Relaxed structures from a DFT study of Cu on Ga's site at the perfect screw dislocation in GaAs (F-43m)

They can include metastable forms and reference structures, such as a clean host or a free molecule. Learned potentials proposed many of the starting structures, and made any amorphous part.

The defect in the dipole's cell (As288CuGa287, charge +1, net moment 1 μB), relaxed in r2SCAN:
576
Lattice="21.2493 -19.6576 2.0034 20.655 19.6576 -2.0062 0 0 16.0337" pbc="T T T"
Ga 30.108 10.236 -0.984
As 27.778 9.465 -0.763
Ga 13.837 6.89 -0.673
As 13.842 9.344 -0.745
As 25.467 6.189 -0.571
Ga 16.154 10.181 -0.598
Ga 23.124 10.261 -0.575
As 16.151 12.637 -0.565
Ga 25.43 13.557 -0.602
As 18.51 6.126 -0.504
Ga 20.82 6.967 -0.49
As 20.81 9.422 -0.534
As 23.114 12.718 -0.514
Ga 18.46 13.477 -0.478
Ga 18.539 3.673 -0.357
As 18.436 15.931 -0.333
Ga 20.737 16.784 -0.303
Ga 16.427 0.382 -0.04
Ga 40.726 0.402 0.021
As 20.661 19.233 -0.038
As 27.909 -0.382 0.066
Ga 5.79 0.482 0.108
As 25.699 -3.666 0.404
Ga 14.121 -2.953 0.384
As 5.689 2.922 0.384
Ga 35.982 3.612 0.407
Ga 28 -2.801 0.495
As 33.671 2.739 0.541
Ga 8.003 3.695 0.622
As 11.852 -3.88 0.692
As 8.009 6.162 0.737
As 30.396 -6.94 0.849
Ga 11.811 -6.296 0.768
Ga 31.292 6.95 0.877
As 10.334 9.401 0.988
As 31.29 9.409 0.969
As 9.46 -6.967 1.111
Ga 10.328 6.938 1.067
Ga 32.699 -6.125 1.192
Ga 28.943 3.747 1.17
As 28.957 6.201 1.19
Ga 12.662 10.179 1.208
As 32.673 -3.626 1.271
As 12.727 2.784 1.333
Ga 26.614 10.28 1.28
As 15.017 6.091 1.375
Ga 24.3 6.998 1.441
As 17.323 9.38 1.423
As 24.295 9.454 1.414
As 26.615 12.741 1.355
Ga 14.976 13.455 1.423
Ga 7.041 -2.768 1.521
Ga 15.029 3.633 1.524
As 21.989 6.157 1.523
Ga 17.33 6.924 1.476
Ga 19.635 10.218 1.471
As 19.624 12.673 1.519
Ga 21.934 13.515 1.514
As 4.74 -3.64 1.577
Ga 35.011 -2.908 1.579
As 26.65 2.92 1.563
As 10.713 -0.568 1.661
As 19.709 2.852 1.684
Ga 22.01 3.702 1.664
As 21.899 15.967 1.672
As 34.843 -0.46 1.875
Ga 12.945 0.369 1.921
Ga 26.621 0.474 1.897
As 17.502 -0.451 2.03
As 24.363 -0.397 2.011
Ga 2.284 0.438 1.998
Ga 19.794 0.405 1.978
Ga 37.19 0.378 1.993
As 6.96 -0.333 2.092
As 20.008 -16.805 2.284
Ga 22.311 -15.953 2.303
As 22.198 -3.69 2.302
Ga 17.569 -2.903 2.281
Ga 24.501 -2.844 2.341
As 22.284 -13.499 2.443
As 19.921 -6.986 2.447
As 15.268 -3.75 2.406
As 37.166 2.819 2.367
Ga 4.534 3.728 2.406
Ga 17.629 -12.741 2.484
Ga 24.595 -12.665 2.52
As 17.62 -10.283 2.539
Ga 19.933 -9.443 2.494
Ga 15.279 -6.205 2.539
Ga 22.23 -6.146 2.455
As 15.312 -13.58 2.574
As 24.591 -10.206 2.552
As 26.905 -6.91 2.62
As 29.239 -3.634 2.643
Ga 10.611 -2.914 2.611
Ga 26.904 -9.367 2.689
As 9.176 3.013 2.723
Ga 32.527 3.613 2.684
Ga 12.967 -9.477 2.75
As 12.967 -7.027 2.769
Ga 29.235 -6.11 2.806
As 32.473 6.083 2.808
Ga 30.112 10.244 3.025
Ga 9.077 0.608 3.067
As 11.522 6.108 3.139
As 33.913 -7.023 3.188
Ga 8.288 -6.101 3.18
As 30.139 3.006 3.182
Ga 11.524 3.64 3.233
Ga 27.785 6.992 3.238
As 27.786 9.452 3.249
Ga 13.84 6.917 3.336
As 13.83 9.379 3.262
As 8.313 -3.63 3.357
Ga 31.534 -2.955 3.363
As 25.467 6.187 3.44
Ga 16.15 10.192 3.408
Ga 23.118 10.253 3.433
As 16.142 12.649 3.439
Ga 25.425 13.548 3.399
As 18.502 6.114 3.503
Ga 20.813 6.958 3.517
As 20.805 9.414 3.474
As 23.111 12.709 3.492
Ga 18.454 13.485 3.529
As 36.213 -3.745 3.555
Ga 3.545 -2.835 3.64
As 16.217 2.811 3.588
Ga 25.478 3.734 3.57
Ga 38.518 -2.901 3.686
As 23.179 2.887 3.689
Ga 18.527 3.658 3.653
As 18.426 15.941 3.674
Ga 20.728 16.792 3.708
Ga 29.83 0.733 3.807
As 38.446 -0.449 3.929
As 3.389 -0.395 3.984
As 20.954 -0.425 4.008
As 27.746 -0.401 4.002
Ga 16.263 0.372 3.974
Ga 23.226 0.44 3.982
Ga 40.744 0.404 3.989
As 20.639 19.241 3.98
As 13.936 -0.482 4.072
Ga 5.655 0.438 4.071
Ga 33.908 0.401 4.052
As 23.481 -16.771 4.283
Ga 18.826 -15.998 4.317
As 18.733 -3.728 4.3
Ga 21.031 -2.875 4.275
Ga 18.757 -6.182 4.445
As 25.68 -3.653 4.42
Ga 14.076 -2.927 4.391
As 5.711 2.906 4.394
Ga 35.998 3.639 4.439
As 18.801 -13.542 4.468
As 25.761 -13.475 4.53
Ga 21.113 -12.699 4.456
As 21.102 -10.242 4.5
Ga 23.416 -9.406 4.541
As 16.449 -7.024 4.528
As 23.403 -6.948 4.485
Ga 28.001 -2.852 4.539
As 31.703 -0.615 4.471
Ga 14.145 -12.769 4.625
Ga 16.455 -9.479 4.56
Ga 25.717 -6.114 4.582
As 33.686 2.8 4.625
Ga 28.074 -12.659 4.704
As 14.142 -10.316 4.703
As 28.074 -10.206 4.714
As 11.743 -3.663 4.677
Ga 7.998 3.831 4.682
Ga 11.758 -6.148 4.769
As 7.987 6.252 4.761
Ga 30.401 -9.433 4.945
As 30.41 -6.977 4.866
Ga 31.293 6.929 4.884
As 10.338 9.408 5.001
As 31.287 9.391 4.969
As 9.449 -6.949 5.128
Ga 10.333 6.95 5.075
Ga 32.763 -6.309 5.197
As 28.963 6.166 5.213
As 32.806 -3.887 5.281
Ga 28.932 3.714 5.34
Ga 12.666 10.175 5.251
Ga 26.604 10.281 5.28
As 12.72 2.735 5.372
As 15.01 6.074 5.379
As 17.32 9.377 5.426
As 24.29 9.449 5.421
As 26.6 12.735 5.362
Ga 14.983 13.444 5.446
Ga 7.06 -2.811 5.495
Ga 15.027 3.609 5.54
As 21.984 6.156 5.53
Ga 17.325 6.917 5.483
Ga 24.294 6.993 5.455
Ga 19.634 10.218 5.477
As 19.626 12.675 5.522
Ga 21.939 13.52 5.519
As 4.746 -3.656 5.577
Ga 35.081 -2.953 5.583
As 26.624 2.914 5.597
Ga 9.041 0.554 5.673
As 19.708 2.851 5.69
Ga 22.009 3.703 5.676
As 21.91 15.976 5.673
As 35.143 -0.501 5.921
As 17.497 -0.46 5.978
As 6.833 -0.391 6.022
As 24.369 -0.395 6.03
Ga 2.279 0.439 6.04
Ga 19.776 0.402 5.96
Ga 37.389 0.381 6.006
Ga 26.637 0.481 5.985
Ga 12.851 0.329 6.136
As 20.006 -16.807 6.286
Ga 22.31 -15.961 6.305
As 22.196 -3.689 6.318
Ga 17.557 -2.909 6.276
As 22.286 -13.506 6.449
As 15.259 -3.761 6.386
Ga 24.497 -2.84 6.371
As 37.2 2.814 6.375
Ga 4.531 3.728 6.387
Ga 17.632 -12.732 6.496
Ga 24.596 -12.667 6.529
Ga 19.934 -9.44 6.505
As 19.921 -6.984 6.461
Ga 15.274 -6.216 6.534
Ga 22.231 -6.145 6.468
As 15.317 -13.564 6.599
As 17.621 -10.277 6.553
As 24.586 -10.213 6.56
As 26.895 -6.939 6.623
As 29.229 -3.683 6.648
Ga 12.96 -9.485 6.724
Ga 26.904 -9.396 6.691
As 12.957 -7.03 6.715
As 9.171 2.868 6.656
Ga 29.219 -6.142 6.806
Ga 10.609 -3.016 6.824
Ga 32.432 3.643 6.767
As 32.462 6.105 6.836
As 31.679 -0.64 7.01
Ga 30.106 10.23 7.03
As 10.696 -0.59 7.083
As 11.507 6.1 7.144
Ga 8.266 -6.109 7.199
Ga 31.578 -3.069 7.195
Ga 11.479 3.638 7.21
Ga 27.768 7.016 7.236
As 27.775 9.463 7.244
As 33.917 -7.031 7.264
As 30.125 2.846 7.293
Ga 13.838 6.887 7.344
As 13.842 9.341 7.273
As 8.27 -3.652 7.396
Ga 16.155 10.177 7.419
Ga 23.121 10.261 7.441
Ga 25.427 13.56 7.409
As 18.509 6.125 7.513
As 25.461 6.183 7.45
Ga 20.818 6.966 7.528
As 20.808 9.422 7.482
As 16.152 12.633 7.453
As 23.112 12.719 7.501
Ga 18.461 13.476 7.539
As 36.221 -3.76 7.595
Ga 3.559 -2.824 7.641
As 16.241 2.817 7.605
Ga 25.473 3.732 7.617
Ga 38.522 -2.908 7.709
As 23.17 2.888 7.703
Ga 18.538 3.673 7.663
As 18.44 15.93 7.685
Ga 20.74 16.785 7.714
Ga 33.843 0.333 7.866
As 38.467 -0.46 8
As 3.486 -0.38 7.996
As 20.914 -0.421 8.014
As 27.777 -0.396 8.014
Ga 16.428 0.382 7.98
Ga 23.199 0.44 7.99
Ga 40.745 0.404 8.028
As 20.665 19.234 7.979
As 14.187 -0.503 8.06
Ga 5.789 0.482 8.124
As 23.475 -16.768 8.294
Ga 18.843 -15.987 8.328
As 18.717 -3.721 8.307
Ga 21.016 -2.871 8.284
As 25.691 -3.664 8.427
Ga 14.12 -2.954 8.401
Ga 29.99 0.551 8.356
As 5.689 2.922 8.401
Ga 35.988 3.613 8.433
As 18.81 -13.536 8.475
As 25.764 -13.474 8.541
Ga 21.119 -12.696 8.461
As 21.106 -10.242 8.507
Ga 23.418 -9.405 8.55
As 16.436 -7.014 8.538
As 23.406 -6.95 8.494
Ga 18.747 -6.177 8.454
Ga 28.002 -2.82 8.531
Ga 14.134 -12.746 8.643
Ga 16.445 -9.471 8.571
Ga 25.72 -6.118 8.588
As 33.679 2.737 8.599
Ga 8.004 3.694 8.639
Ga 28.071 -12.637 8.748
As 14.123 -10.284 8.713
As 28.075 -10.187 8.74
As 11.852 -3.882 8.708
Ga 11.81 -6.298 8.784
As 8.009 6.16 8.755
As 30.406 -6.96 8.875
Ga 31.287 6.96 8.905
Ga 30.408 -9.423 8.959
As 10.335 9.396 9.011
As 31.291 9.416 8.986
As 9.459 -6.971 9.125
Ga 10.328 6.935 9.087
Ga 32.722 -6.18 9.222
As 28.943 6.248 9.209
Ga 12.666 10.164 9.234
As 32.723 -3.705 9.315
Ga 28.953 3.822 9.279
Ga 26.609 10.291 9.287
As 12.727 2.785 9.351
As 15.017 6.092 9.394
As 17.322 9.38 9.442
As 24.294 9.457 9.429
As 26.613 12.749 9.365
Ga 14.982 13.445 9.445
Ga 7.039 -2.767 9.537
Ga 15.03 3.634 9.543
As 21.988 6.158 9.541
Ga 17.33 6.924 9.494
Ga 24.298 7 9.464
Ga 19.635 10.218 9.489
As 19.623 12.673 9.538
Ga 21.933 13.515 9.532
As 4.738 -3.638 9.592
Ga 35.048 -2.934 9.594
As 26.665 2.904 9.6
As 10.712 -0.567 9.676
As 19.709 2.852 9.705
Ga 22.01 3.703 9.693
As 21.897 15.968 9.691
As 34.939 -0.485 9.903
Ga 12.945 0.37 9.939
As 24.347 -0.394 10.029
Ga 2.287 0.439 10.015
Ga 19.789 0.406 10.011
Ga 26.618 0.438 9.975
Ga 37.254 0.378 10.005
As 17.499 -0.451 10.053
As 6.957 -0.332 10.109
As 20.014 -16.805 10.299
Ga 22.315 -15.951 10.319
As 22.194 -3.691 10.318
Ga 17.567 -2.903 10.301
As 15.267 -3.75 10.423
Ga 24.494 -2.836 10.367
As 37.182 2.818 10.384
Ga 4.536 3.73 10.422
As 22.286 -13.498 10.459
Ga 17.629 -12.741 10.502
Ga 24.597 -12.662 10.536
Ga 19.933 -9.443 10.51
As 19.92 -6.987 10.463
Ga 22.229 -6.144 10.472
As 15.313 -13.581 10.597
As 17.619 -10.283 10.557
As 24.593 -10.204 10.569
As 26.909 -6.906 10.635
Ga 15.278 -6.203 10.556
Ga 10.611 -2.913 10.627
Ga 26.905 -9.363 10.704
As 29.268 -3.627 10.65
As 9.176 3.013 10.741
Ga 32.482 3.648 10.735
Ga 12.967 -9.474 10.768
As 12.968 -7.025 10.785
Ga 29.238 -6.098 10.815
As 32.483 6.112 10.833
Ga 30.046 0.612 10.942
Ga 30.112 10.259 11.04
Ga 9.075 0.607 11.084
As 33.921 -7.043 11.226
Ga 8.288 -6.098 11.193
As 30.136 3.026 11.236
As 11.522 6.107 11.159
Ga 11.524 3.64 11.252
Ga 27.769 7.041 11.251
As 13.831 9.377 11.29
As 27.779 9.488 11.261
As 8.313 -3.628 11.371
Ga 31.585 -2.932 11.351
Ga 13.84 6.916 11.358
Ga 16.151 10.191 11.43
Ga 25.426 13.548 11.416
As 18.503 6.115 11.522
As 25.468 6.189 11.457
Ga 20.814 6.96 11.536
As 20.807 9.415 11.491
Ga 23.12 10.256 11.45
As 16.142 12.647 11.466
As 23.112 12.711 11.508
As 36.225 -3.759 11.583
As 16.217 2.812 11.607
Ga 25.493 3.73 11.592
Ga 18.453 13.485 11.551
Ga 38.524 -2.905 11.708
Ga 3.543 -2.835 11.658
As 23.188 2.89 11.711
Ga 18.526 3.66 11.672
As 18.422 15.94 11.701
Ga 20.725 16.791 11.73
As 38.464 -0.454 11.959
As 3.386 -0.395 12.004
As 20.971 -0.419 12.033
As 27.936 -0.318 11.954
Ga 16.262 0.374 11.995
Ga 23.252 0.442 12.019
Ga 33.952 0.379 12.031
Ga 40.755 0.404 12.012
As 20.635 19.24 12.008
As 13.935 -0.48 12.091
Ga 5.653 0.439 12.089
As 31.741 -0.59 12.239
As 23.483 -16.77 12.3
Ga 18.836 -15.994 12.333
As 18.738 -3.723 12.318
Ga 21.037 -2.869 12.295
As 25.699 -3.633 12.425
Ga 14.078 -2.924 12.409
As 5.71 2.907 12.411
Ga 36.002 3.643 12.45
As 18.807 -13.538 12.483
As 25.762 -13.473 12.547
Ga 21.118 -12.695 12.472
As 21.107 -10.237 12.516
As 16.454 -7.016 12.545
As 23.411 -6.939 12.499
Ga 18.762 -6.177 12.462
Ga 28.003 -2.76 12.494
Ga 14.151 -12.754 12.646
Ga 16.46 -9.47 12.578
Ga 23.42 -9.398 12.556
Ga 25.724 -6.094 12.593
As 33.704 2.795 12.623
Ga 28.075 -12.656 12.721
As 14.148 -10.303 12.721
As 28.074 -10.203 12.73
As 11.744 -3.658 12.694
Ga 7.997 3.832 12.699
Ga 11.76 -6.142 12.784
As 7.987 6.255 12.778
As 30.406 -6.966 12.881
Ga 31.291 6.963 12.898
Ga 30.398 -9.424 12.962
As 10.336 9.415 13.017
As 31.293 9.42 12.985
As 9.451 -6.938 13.142
Ga 10.332 6.955 13.093
Ga 32.756 -6.298 13.22
As 28.954 6.233 13.208
As 32.799 -3.883 13.292
Ga 28.95 3.795 13.304
Ga 12.662 10.186 13.274
Ga 26.604 10.286 13.304
As 12.72 2.735 13.389
As 15.012 6.074 13.399
As 17.322 9.377 13.445
As 24.291 9.453 13.439
As 26.601 12.739 13.383
Ga 7.06 -2.811 13.511
As 21.987 6.159 13.548
Ga 17.326 6.918 13.502
Ga 24.297 6.998 13.467
Ga 19.636 10.218 13.495
As 19.628 12.675 13.542
Ga 14.975 13.453 13.468
Ga 21.94 13.519 13.537
As 4.746 -3.656 13.594
Ga 35.068 -2.955 13.596
As 26.665 2.918 13.602
Ga 15.027 3.609 13.559
Ga 9.04 0.555 13.69
As 19.71 2.853 13.707
Ga 22.011 3.705 13.688
As 21.911 15.975 13.691
As 35.141 -0.507 13.935
As 17.503 -0.457 13.997
As 6.832 -0.39 14.039
As 24.473 -0.37 14.033
Ga 19.786 0.404 13.978
Ga 37.381 0.379 14.027
Ga 26.803 0.471 13.991
Ga 2.276 0.438 14.063
Ga 12.849 0.329 14.154
As 20.011 -16.807 14.304
Ga 22.313 -15.959 14.322
As 22.216 -3.676 14.331
Ga 17.562 -2.904 14.293
As 15.263 -3.755 14.403
Ga 24.52 -2.816 14.377
As 37.201 2.814 14.387
Ga 4.531 3.728 14.405
As 22.288 -13.503 14.466
Ga 17.639 -12.726 14.512
Ga 24.598 -12.664 14.545
Ga 19.94 -9.433 14.521
As 19.93 -6.976 14.476
Ga 15.279 -6.207 14.55
Ga 22.241 -6.134 14.482
As 15.327 -13.557 14.613
As 17.628 -10.27 14.569
As 24.588 -10.208 14.576
As 26.896 -6.929 14.635
As 29.214 -3.647 14.626
Ga 12.966 -9.469 14.739
Ga 26.905 -9.388 14.706
As 12.962 -7.017 14.731
As 9.17 2.869 14.673
Ga 32.463 3.698 14.734
Ga 29.211 -6.107 14.811
Ga 10.61 -3.014 14.841
As 31.581 -0.537 14.768
As 32.486 6.149 14.838
Ga 31.543 -2.953 15.143
As 10.695 -0.589 15.102
Ga 8.267 -6.107 15.217
As 30.166 2.958 15.193
Ga 11.478 3.639 15.226
As 11.507 6.102 15.159
As 33.907 -7.017 15.288
Ga 27.778 7.017 15.256
As 8.271 -3.65 15.413
Cu 29.776 0.712 15.432
As 36.202 -3.751 15.62
As 16.241 2.818 15.621
Ga 25.476 3.735 15.586
Ga 38.504 -2.906 15.732
Ga 3.56 -2.826 15.659
As 23.177 2.888 15.712
Ga 33.731 0.32 15.814
As 38.441 -0.458 16.032
As 3.486 -0.382 16.016
As 20.945 -0.415 16.023
Ga 23.245 0.437 15.978
As 14.187 -0.503 16.076
As 23.475 -16.768 16.313
Ga 18.843 -15.986 16.344
As 18.727 -3.714 16.322
Ga 21.029 -2.865 16.295
As 18.811 -13.535 16.491
Ga 21.12 -12.696 16.478
As 21.107 -10.241 16.524
As 23.407 -6.95 16.51
Ga 18.755 -6.169 16.469
As 25.765 -13.472 16.558
Ga 16.456 -9.459 16.587
Ga 23.419 -9.405 16.566
As 16.444 -7.004 16.555
Ga 25.72 -6.118 16.602
Ga 14.152 -12.719 16.653
As 14.135 -10.263 16.728
Ga 28.071 -12.633 16.765
As 28.075 -10.181 16.755
Ga 30.406 -9.409 16.973
